First-principles data

Ti-Nb-Mo compound TiNbMo₅ (No. 42), (010) face, 11.2 Å film by DFT (PBEsol) -> surface energy 2.8 J/m2
Cs₂SnBr₂Cl₂I₂ (No. 69) by HSE06 hybrid DFT -> volume 40 Å³/atom
RbCO₂ (No. 55), (010) face, 16.9 Å film by DFT (PBEsol) -> surface energy 1.4 J/m2
Y₃Bi₂S (yttrium bismuth sulfide) (No. 164) by DFT (PBEsol) -> formation energy -1.3 eV/atom